Simulation summary

We ran r²SCAN on Rh3Ni (space group I4/mmm) and found that its net magnetic moment μ is 0.45 μ_B/atom.

When the (11-20) surface of Cd4ZnSTe4 (space group R3m) (4.4 Å film) is calculated with HSE06, the theoretical band-gap energy is 2.85 eV.

We ran PBEsol on the neutral Sc_Al defect (site 3 of 4) in trigonal Al2 N3 Sc1 (space group P3m1, no. 156) (48-atom supercell) and found that its theoretical maximum bandgap in the neighbourhood of the Fermi energy is 2.960 eV and its theoretical E_LUMO − E_HOMO is 2.960 eV.

When rhombohedral La2 Rh1 Se1(11-20) (space group R-3m, no. 166) (8.2 Å thick film) is calculated with HSEsol+SOC, the work function Φ is 2.98 eV.

We ran PET-MAD-S 1.6 (machine-learned potential) on the neutral Vac_Ga defect in tetragonal Ga1 Pd1 Rh1 Ti1 (space group I-4m2, no. 119) (relative to the pure elements, supercell of 32 atoms) and found that its ΔE_f is 2.23 eV.

When the (110) surface of SrCaAg (space group C2/m) (16.1 Å film) is calculated with PET-MAD-S 1.6 (machine-learned potential), the surface formation energy is 0.66 J m-2.

When tetragonal Pd3 Rh1(100) (space group I4/mmm, no. 139) (7.7 Å thick film) is calculated with HSE06 (remark: doubtful: it includes the strain energy of another functional's geometry), the surface formation energy is 1.75 J m-2.

We ran r²SCAN on tetragonal Cl5 Fr2 O1 Ta1(100) (space group I4mm, no. 107) (14.2 Å thick film) and found that its theoretical smallest valence-to-conduction band gap at the same k-point is 3.071 eV.